Computed values

Crystal & Theory & Result \\
\hline
tetragonal ZrO2(001) deposited on Cs2Se3(010) & r²SCAN+rVV10 with HSE06 band edges & valence offset (film less substrate) -2.84 eV; conduction offset (film less substrate) 1.21 eV \\
MgO(100) on hexagonal Si3N4(10-10) & r²SCAN+rVV10 & work of separation 2.19 J/m²; shortest distance across 1.67 Å; interface dipole -3.88 eV \\